gas-phase reaction GeCl3I → GeCl3 + I by PBE0-D3(BJ) -> Ge-I bond distance to the departing ligand in the reactant complex 2.476 Å, sum of Wiberg-Mayer bond orders to the leaving ligand 0.97, relaxed force constant of the bond that breaks 186 N/m, sum of Bader atomic charges over the leaving ligand in the reactant -0.23 e, vertical electronic dissociation energy (unrelaxed fragments) 274 kJ mol⁻¹